Computed values

ZnO (space group P6_3mc, hexagonal) / r2SCAN, with faces that a learned potential relaxed and DFT didn't / 5 nm particle formation energy from slabs optimized with a machine learning potential rather than DFT: -1.468 eV atom⁻¹
La2Ni2As (space group Cmcm, orthorhombic) / r2SCAN+rVV10 / average volume per atom: 22 Å^3/atom
Tl recoil in GaSb / our DFT code (PBE, frozen lattice) / threshold displacement energy (TDE): 7.15 eV / minimum incident electron energy to displace an atom: 459 keV / EFP: 5.14 eV / recombination barrier: 2.01 eV
Rb10Cd2O7 (space group P-1, triclinic) / r2SCAN / mass per unit volume: 4.07 g/cm^3 / energy relative to competing phases: 33 meV/atom / cohesive energy Ec: 2.71 eV atom⁻¹
platinum (100) coated with MgO, then NiO, then MgO at a strain of +2% / our DFT code (r2SCAN) / work function: 3.28 eV / E_ord: 128 meV / film stress: -4.92 N/m / work of separation (WoS): 1.03 J/m2
PbGe13O28 (space group Cmmm, orthorhombic) / r2SCAN+rVV10 / bulk elastic modulus: 246 GPa
CuGaO2, doped with 10^19.65 cm⁻³ Mg, grown at 600 °C with anion share 0.67 and copper share 1 / HSE06 with PBEsol spin-orbit and vibrational shifts / acceptor level EA: 0.452 eV
cubic Na2WO4 / PBEsol / formation energy from the elements: -2.2 eV atom⁻¹ [measured: formation enthalpy = -369 kcal/mol, or -2.29 eV/atom (298 K)]
Na2HfBr6 (space group R-3) / a fit to the RPA's screening (on r2SCAN's bands) / inverse range of the dielectric screening: 1.18 Å⁻¹
Ga3InAs4 at +1% strain / VASP (mBJ) / log10 of the phononless electron Auger coefficient: -30.23 cm⁶/s / log₁₀ of the direct h-h-e Auger–Meitner coefficient Cp: -28.64 cm⁶/s / energy of the lowest X or L valley above the Γ valley: 0.471 eV
H|Si5|Br at +0.5% strain with 20×10¹² holes per cm² / VASP (PBE, rigid bands) / energy-gap Stark shift: -125 meV / capacitive equivalent thickness: 1.82 nm
B2PN (space group P3m1, trigonal) / r2SCAN / mass per unit volume: 3.14 g/cm^3 / energy relative to competing phases: 646 meV/atom / cohesive energy Ec: 5.42 eV atom⁻¹